Computed values

According to DFT (r2SCAN), Ag on Be's site in wurtzite BeO [P63mc] has a nearest-neighbour Ag–O distance, charge state -3 of 2.14 Å and an Ag displacement from the ideal lattice site, charge state -3 of 0.13 Å.
At the DD-RSH-CAM level, interstitial Ag in HfSiO4 [I41/amd] shows a nearest-neighbour Ag–O distance, charge state +3 of 1.89 Å, a nearest-neighbour Ag–O distance, charge state +2 of 2.00 Å, a nearest-neighbour Ag–O distance, charge state +1 of 2.11 Å and a nearest-neighbour Ag–O distance, charge state -1 of 2.24 Å.
At the DD-RSH-CAM level, Ag on Ti's site in Pb2ZrTiO6 [R3m] shows a nearest-neighbour Ag–O distance, charge state -1 of 2.10 Å, an Ag displacement from the ideal lattice site, charge state -1 of 0.10 Å, a nearest-neighbour Ag–O distance, charge state -2 of 2.10 Å, an Ag displacement from the ideal lattice site, charge state -2 of 0.02 Å, a nearest-neighbour Ag–O distance, charge state -3 of 2.12 Å and an Ag displacement from the ideal lattice site, charge state -3 of 0.55 Å.